Calculated properties

With DFT (r2SCAN), we obtain for the (010) surface plane of ZrTi2N3 [No. 71] (6.6 Å thick film) a work function of 2.59 eV.
With vdW-DF-cx, we obtain for the (001) surface of In [I4/mmm] (20.2 Å film) a work function of 4.04 eV. Measurements on In (tetragonal, In type, I4/mmm) find a work function of 4.08 eV.
With DFT (PBE), we obtain for the (100) surface of VCo2NiSi2 [Pmn21] (3.6 Å film) a work function of 4.59 eV.
Calculations on the (101) surface plane of TaP4 [No. 123] (10.8 Å thick film) with DFT (PBEsol) yield a work function of 4.74 eV.
With r²SCAN+rVV10, we obtain for the (100) surface plane of Co2NiSi6 [No. 139] (5.6 Å thick film) (remark: doubtful: the cells may differ in a second way, such as a distortion that only some of them made, so their differences needn't come from the stated change) a work function of 4.92 eV.
With DFT (r2SCAN), we obtain for the (10-10) surface plane of ordered Ta0.5Nb0.5C [No. 166] (5.4 Å thick film) a work function of 4.13 eV.
With DFT (LDA), we obtain for the (110) surface plane of TiMnGa2 [No. 47] (8.8 Å thick film) a work function of 4.45 eV.
With DFT (PBE), we obtain for the (110) surface of RuCoSi2 [P4/mmm] (8.2 Å film) a work function of 4.70 eV.